Computed values

Q: What does MS2 give for P incorporated on the S sublattice (PS) (next to 3 Mo) in SnMoS4 [No. 187] (1 in 16) (remark: doubtful)?
A: The net magnetic moment of the simulation cell (spin only) is 0.042 μ_B and the maximum local spin moment is 0.010 μ_B.

Task: estimate the PBEsol result for neutral antisite Ge on the Cd sublattice (GeCd) in CdGa2GeN4 [No. 82] (32-atom cell) (remark: doubtful).
Answer: net magnetic moment of the simulation cell (spin only) 0.220 μ_B and maximum local spin moment 0.043 μ_B